Computed values

With HISS, we obtain for a N_O center in HZO (HfZrO4) in Pc (on the O site with 1 Hf + 2 Zr neighbours at a mean 2.11 Å, net spin 0 μB at charge +3 and 1 μB at charge +2, in a metastable form at charge +2) (remark: it has rearranged away from the named sites; a lower electronic state was found; the carrier changes its orbital on the way; one vibration describes it poorly; the host also self-traps holes; such barriers missed their lab check, and real ones can be far lower) a height of the crossing point above the initial-state minimum in the configuration coordinate diagram, hole capture at q = +2 of 0.11 eV and a hole capture barrier from Marcus theory (initial charge state +2) of 0.09 eV. With HSE06, we obtain for Mg_Si-Mg_Si in 4H-silicon carbide (on the hexagonal site of Si and the quasi-cubic site of Si, net spin 3 μB at charge -1 and 2 μB at charge -2, in a metastable form at charge -2) (remark: the spin is unsure; the pair isn't bound at some charges; the carrier changes its orbital on the way; from an extrapolated curve; such barriers missed their lab check, and real ones can be far lower) a ΔEb for electron capture, q = -1 (classical, from potential energy curves along the configuration coordinate) of 1.55 eV.